{"compound": "rhombohedral ZrHfN₂Cl₂", "space_group": "No. 160", "method": "r²SCAN", "formation energy [eV/atom]": -2.1}
{"compound": "K5PS", "space_group": "P63/mmc", "method": "HSE06", "computed band gap [eV]": 1.0}
{"compound": "tetragonal ordered BeTe₀.₅Se₀.₅", "space_group": "No. 92", "method": "r2SCAN+rVV10", "shear modulus [GPa]": 27, "Young's modulus [GPa]": 70}
{"compound": "CsSc5Zr2Te12", "space_group": "C2/m", "method": "r2SCAN+rVV10", "shear modulus [GPa]": 14, "Young's modulus [GPa]": 36}
{"compound": "orthorhombic Sn₂Ca₅As₆", "space_group": "No. 55", "method": "HSE06", "computed band gap [eV]": 0.5}
{"compound": "Li4CuGa2AsS8", "space_group": "P-42m", "system": "(101) surface", "method": "r2SCAN+rVV10", "surface energy [J/m2]": 0.7}
{"compound": "orthorhombic Hg₂GeO₄", "space_group": "No. 70", "method": "r²SCAN", "density [g/cm³]": 8.60, "energy above competing phases [meV/atom]": 2, "cohesive energy [eV/atom]": 3.32}
{"compound": "orthorhombic Y₅Ge₄Te", "space_group": "No. 59", "method": "r²SCAN", "net magnetic moment [μB/atom]": 0.0}